Simulation summary

ωB97M-V//r2SCAN+rVV10 run on a-SiO₂ (4.1 OH/nm²), reaction OH* + BuSH → SBu* + H2O (BuSH = butanethiol), 1.45 nm² periodic slab model (remark: not checked against measurements; one patch of a glass that a learned potential made; the slab has a lower form) finished: ΔE_rxn (separated reactants → adsorbed products) = 0.11 eV, reaction energy to the fully separated products, referenced to the separated reactants = 0.28 eV, E_des of the gaseous product = 0.17 eV
PBEsol on r2SCAN geometries run on additional copper atom in the amorphous SnO₂ matrix, +1 charge state, average over supercells (remark: not checked against measurements; a learned potential made the glass; charge or spin leaves the guest in some cells; an electronic state is unsure; may be too low, as a lower state was found) finished: E_m for migration 10 Å away from the lowest-energy site = 2.72 eV
HSE06+rVV10 on r2SCAN+rVV10 geometries run on GaS monolayer, free-standing, with one top-side S point vacancy and one Pt atom (remark: the same calculation in r2SCAN+rVV10 missed its lab check; the path crosses beside the opening) finished: ΔE_TS for atom permeation, referenced to the gas-phase atom = -2.71 eV, energy at the through-sheet saddle point with respect to an adatom on the defect-free sheet = 0.66 eV
r2SCAN run on amorphous In-Ga-Zn-O (In:Ga:Zn = 1:3:6), O atom (bonded to 2 Ga and 1 Zn; 3.04 Å from the defect) at an O vacancy (charge +2; the missing O was bonded to 1 Ga and 3 Zn; nearest metals Zn at 2.1 Å, Ga at 2.3 Å, Zn at 2.5 Å, Zn at 2.6 Å and Zn at 3.1 Å) (remark: such values missed their lab check; a learned potential made the glass; includes a lasting rearrangement of the glass) finished: ¹⁷O NMR quadrupolar coupling parameter C_Q = 5.19 MHz, asymmetry parameter of the nuclear quadrupole interaction = 0.77
PBEsol run on CoSi₂ (Fm3̄m), random distribution of Ge on the Si sublattice, defect-to-lattice-site ratio 12.1:100, corresponding to 18% of the silicon positions finished: typical spacing from one germanium atom to the closest other germanium atom = 2.73 Å, typical interatomic distance from germanium to the closest cobalt atom = 2.33 Å, typical interatomic distance from germanium to the closest silicon atom = 2.67 Å, typical spacing from one cobalt atom to the closest other cobalt atom = 3.73 Å, typical interatomic distance from cobalt to the closest silicon atom = 2.28 Å, typical spacing from one silicon atom to the closest other silicon atom = 2.64 Å
RPBE run on single Nb atom adsorbed on a two-monolayer pseudomorphic Nb film on Ta(110) (remark: the same calculation in r2SCAN+rVV10 missed its lab check on metal adatoms; functionals disagree on its spin; the added element's arrangement is assumed) finished: adatom binding energy relative to the free atom (negative = bound) = -4.990 eV
r2SCAN run on Cl occupying the oxygen site in amorphous 4:2:3 In-Ga-Zn oxide, site mean, E_F set to the CBM, μ values = ½E(Cl₂) and ½E(O₂) (remark: a learned potential made the glass; not checked against measurements) finished: energy required to form the defect in charge state +1 = 1.48 eV
HSE06 run on single O vacancy in the near-interface region of an amorphous Al₂O₃/(2̄01)-oriented β-Ga₂O₃ structure, at a depth of 0.7 Å in amorphous Al₂O₃ from interface 2, with 2 Al and 2 Ga nearest neighbors (remark: one site in one model; a lower structure may be missing; this method missed its lab check; includes rebonding) finished: ΔQ (+2/0) = 6.1 amu^½ Å
r2SCAN+rVV10 run on free-standing ZrO₂ slab (parent phase: polar orthorhombic Pca21, orientation: (111), cation layers: 4), polar c axis, F⁻ adsorption on the positive face and F-for-O substitution on the negative face, 1 of each per 46 Å² surface cell (remark: not checked against measurements; the k-mesh can miss a band edge) finished: bulk-based EA of the positively polarized surface = 3.16 eV, bulk-referenced electron affinity (negative polarization face) = 2.86 eV
harmonic transition-state theory on r2SCAN+rVV10//rev-vdW-DF2 run on adsorbate reaction HCl* + O* ⟶ OH* + Cl* on the (111) surface of copper (remark: the same calculation in rev-vdW-DF2 missed its lab check on barriers) finished: base-10 logarithm of the per-site forward rate constant in s⁻¹ at 200 °C and unit coverages = 12.7, base-10 logarithm of the per-site forward rate constant in s⁻¹ at 300 °C and unit coverages = 12.6, base-10 logarithm of the per-site forward rate constant in s⁻¹ at 400 °C and unit coverages = 12.6, log10 of the backward rate constant in site⁻¹ s⁻¹ at 300 °C and unit coverages = -2.5
optB88-vdW//rev-vdW-DF2 run on atomic H coadsorbed with 11.8 preadsorbed F atoms per nm² on Ru(0001), periodic surface cell of 1.02 square nanometres (remark: the same calculation in rev-vdW-DF2 missed its lab check on clean surfaces) finished: formation energy with H₂(g) as the reference state = 0.24 eV, change in adsorption energy relative to the clean surface (positive = weaker binding) = 0.80 eV
scalar-relativistic PBE0 run on an isolated pair of neutral As and Tc atoms, lowest electronic state found, classical scattering by the repulsive part of the potential, by centre-of-mass energy (remark: not checked against measurements) finished: diffusion cross section at 100 eV = 4.43 Å², diffusion cross section at 300 eV = 2.80 Å², diffusion cross section at 1000 eV = 1.51 Å², diffusion cross section at 3000 eV = 0.809 Å²
r2SCAN+rVV10 run on MFM capacitor at 0 V (ferroelectric: Pca21 ZrO₂ (111), both electrodes: Al (111)), single-domain slab with 6 cation planes, fcc aluminum strained to fit it, atomically abrupt interfaces, polarization measured from the cubic fluorite structure (remark: not checked against measurements) finished: min. principal electrode strain for lattice matching to the film (tensile > 0) = -3.8 %, first principal strain ε_1 of the electrode lattice-matched to the film (tension positive) = -1.2 %
r2SCAN run on amorphous ternary oxide containing indium and gallium in a mole ratio of 1 to 2, Ga atom (neighbours O at 1.85, 1.90, 1.99 and 2.03 Å; nearest metal Ga at 2.73 Å; 1.8 Å from the defect) at an O vacancy (charge +1; the missing O was bonded to 3 Ga; nearest metals Ga at 1.8 Å, Ga at 2.0 Å, Ga at 2.2 Å, In at 3.3 Å and Ga at 3.4 Å) (remark: a learned potential made the glass; this form is never the stable one in HSE06) finished: s-like net spin within the atom's PAW radius = 0.044 electrons, p-projected spin density integrated over the atomic PAW sphere = 0.053 electrons, local d spin magnetization in the PAW sphere = 0.014 electrons
RPBE//r2SCAN+rVV10 run on rearranged bare monoclinic HfO₂(001) after adsorption of 8.5 HBr/nm², in-plane supercell area: 1.05 nm2 (remark: a rebuilt layer, which a real surface needn't reach) finished: ΔE_vac vs. the unmodified surface (referenced to the potential deep in the slab) = 0.73 eV
HSE06 run on an N vacancy near the interface of Al2O3 on GaN(0001), 1.5 Å into the GaN from interface 1, the Ga face, (0001), of GaN against Al2O3, at a site bonded to 4 Ga (remark: one site in one model; the defect moves or rebonds away from this site) finished: total spin moment in charge state +1 = 0.00 μ_B, smallest Ga-Ga interatomic distance across the vacant site (charge state +1) = 3.22 Å
PBEsol run on Mn substituting on the Cu site at the (211) twin interface in the θ phase CuAl₂, areal solute density 1/0.74 nm⁻² (remark: not checked against measurements) finished: impurity segregation energy at the most favourable site with respect to a substitutional lattice site in bulk CuAl₂ (negative = exothermic) = -0.21 eV
PW6B95-D3(BJ)//ωB97X-D3(BJ) run on gas-phase conversion of MoCl₅ to Mo(NH₂NH)Cl₄ via protonolysis by N₂H₄ with release of HCl (remark: the same calculation in ωB97M-V missed its lab check on activation energies) finished: enthalpy of activation at 298 K (doublet pathway, from separated reactants) = -31.3 kJ/mol
ωB97M-V//ωB97X-D3(BJ) run on gas-phase dissociation SiH2(NEt2)2⁺ → SiH2(NEt2) + NEt2⁺ (rearranged) (remark: not checked against measurements) finished: reaction energy for dissociation at 0 K = 1.58 eV
ωB97M-V//ωB97X-D3(BJ) run on the gas-phase dissociative electron attachment e⁻ + Me2O → CH2OMe + H⁻, parent molecule: dimethyl ether (remark: not checked against measurements) finished: thermochemical reaction threshold ΔE(0 K) = 3.28 eV
PBE0-D3(BJ)//ωB97X-D3(BJ) run on dissociation of SiH(NiPr₂) into Si(NiPr₂) and H in the gas phase (remark: not checked against measurements) finished: dissociation energy at 0 K = 3.05 eV
rev-vdW-DF2 run on thiophene adsorbed on Mo(110), with half a layer of O in threefold hollows (2×1), molecular adsorption, coverage 0.89 nm⁻² (remark: not checked against measurements) finished: adsorption energy E_ads (negative = exothermic) = -0.73 eV
r2SCAN with HSE06 band edges run on c-BP, point defect Cr(B) (remark: a further charge may be stable; this method missed its lab check) finished: highest stable charge state = 1 e, lowest thermodynamically stable charge state = -1 e
transition-state theory on r2SCAN+rVV10 run on a-Al₂O₃ (7.2 OH/nm²), reaction O-[C3H9Si]* + MoO2Cl2 → O-MoO2Cl* + [C3H9Si]Cl at a full inhibitor layer of hexamethyldisilazane (bound by SiMe3(NHSiMe3) + H* → SiC3H9* + SiC3H11N; 2.7 per nm²), less one molecule per cell,, surface cell area 1.11 nm², p = 10 Pa (remark: not checked against measurements; one patch of a glass that a learned potential made; the slab has a lower form; with estimated vibrations) finished: log10 of the prefactor of the reaction from the adsorbed state in s⁻¹ at 400 °C = 12.2, common logarithm of the forward reaction rate coefficient (per second, from the adsorbed state) at 400 °C = 0.8
r2SCAN run on amorphous In-Ga-Zn-O (In:Ga:Zn = 5:1:3), O atom (bonded to 1 In and 2 Ga; 2.63 Å from the defect) at interstitial H (charge -1; as H on metal; nearest metals Zn at 1.7 Å, Ga at 1.7 Å, Zn at 2.8 Å, Zn at 2.9 Å and Ga at 3.1 Å) (remark: not checked against measurements; a learned potential made the glass; usually not the lowest form at this charge; includes a lasting rearrangement of the glass; without the cell's charged background, about 0.2 eV higher per unit of positive charge; with the core hole its sign may differ) finished: initial-state O 1s core-level shift (CLS) from the mean O binding energy in the defect-free film = 0.02 eV, initial-state O 1s core-level shift (CLS) from the same atom's binding energy in the pristine structure = -0.35 eV
transition-state theory with Eckart tunneling on CCSD(T)//ωB97X-D3(BJ) run on the gas-phase ligand exchange NbBr5 + AlH3 → NbHBr4 + AlH2Br (remark: not checked against measurements; in ωB97M-V at 300 °C it's limited by collisions, so only an upper bound; overstated, as the saddle lies below the reactants; its basis overbinds saddles with such heavy atoms, so the barrier is probably too low) finished: log10 k_HPL at 100 °C (k in cm³/molecule/s) = -9.4, log10 k_HPL at 200 °C (k in cm³/molecule/s) = -9.3, log10 k_HPL at 300 °C (k in cm³/molecule/s) = -9.3, log10 k_HPL at 400 °C (k in cm³/molecule/s) = -9.3
PBE0-D3(BJ)//ωB97X-D3(BJ) run on gaseous ReBr3, name: rhenium tribromide (remark: not checked against measurements) finished: IE_v = 8.44 eV, adiabatic IP = 7.93 eV, vertical EA = 2.39 eV, EA_ad = 2.50 eV, negative-ion vertical detachment energy = 2.98 eV
r2SCAN+rVV10 run on monolayer h-BN, etch step F2(g) → F (near the surface, with no covalent bond to it) + F (on 1 B) (F2 breaking its F-F bond), lateral cell size: 1.35 nm² (remark: not checked against measurements; a spin crossing wasn't calculated; a structure isn't fully relaxed) finished: backward activation energy E_a,b = 0.32 eV
HSE06 run on wurtzite GaN (P63mc), Al on Ga's site next to interstitial N, charge 0, spin 1/2, about C1 symmetry, nucleus: Ga with 4 N at 1.89 to 1.94 Å, 2.78 Å from the atom with the most spin (remark: the isotropic part lacks core polarization) finished: isotropic hf interaction constant a of ⁶⁹Ga = 92.1 MHz, axial hyperfine coupling constant b of ⁶⁹Ga (with A∥ = a + 2b) = 13.0 MHz
a collision-limit estimate on r2SCAN-D4//PBE0-D3(BJ) run on gas-phase reaction Mo(O)H4 → Mo(O)H3 + H (remark: not checked against measurements; a structure keeps a stray imaginary mode) finished: log10(k∞,max/s⁻¹) at 200 °C = -11.2, log10(k∞,max/s⁻¹) at 300 °C = -6.2, log10(k∞,max/s⁻¹) at 400 °C = -2.7
scalar-relativistic MP2 run on an isolated pair of neutral Pd and Te atoms, lowest electronic state found, relative to the separate atoms (remark: not checked against measurements) finished: V(r = 1.6 Å) = 15.15 eV, V(r = 1.8 Å) = 3.644 eV, V(r = 2 Å) = -0.904 eV, V(r = 2.2 Å) = -2.376 eV
r2SCAN + T-matrix and Boltzmann transport run on 3C-SiC (F-43m), Be on Si's site, charge -1, 1 unpaired electron, no free-carrier scattering, 1e20 defects/cm³ (remark: this method missed its lab check on dopants that give free carriers; the defect's scattering is probably a little low; leaves out scattering by the defect's spin or reorientation) finished: mean phonon scattering rate at 2 THz due solely to defect-induced IFC changes = 0.20 ns⁻¹, mean phonon scattering rate at 3 THz due solely to defect-induced IFC changes = 1.2 ns⁻¹, mean phonon scattering rate at 4 THz due solely to defect-induced IFC changes = 4.8 ns⁻¹, mean phonon scattering rate at 6 THz due solely to defect-induced IFC changes = 110 ns⁻¹, mean phonon scattering rate at 8 THz due solely to defect-induced IFC changes = 85 ns⁻¹, mean phonon scattering rate at 12 THz due solely to defect-induced IFC changes = 79 ns⁻¹